Computed values

- OsAl (space group Pm-3m), Ar_i, most stable site, Ar next to 4 Al and 2 Os, host Os displaced off the lattice sites: r2SCAN shortest Ar-Al distance 2.25 Å, shortest Ar-Os distance 2.26 Å, distance of Ar from the nearest ideal Os site (a vacated one) 1.54 Å